a regular As-As bond near the Al2O3/As-terminated In0.5Ga0.5As(001) interface (1.2 Å into the In0.5Ga0.5As from interface 2, the lower As-terminated (001) face of In0.5Ga0.5As against Al2O3, total charge 0, reaction: among the atoms of As-As + HF, a step that breaks As-H, As-As and Al-F and forms As-As, As-H, Al-O, Al-F, O-Al and Al-F) was studied in RPBE (remark: one path at one site in one model; a more direct path may be much lower; not checked against measurements), where its energy of the transition state relative to the neutral site alone and HF in the gas equals 0.83 eV.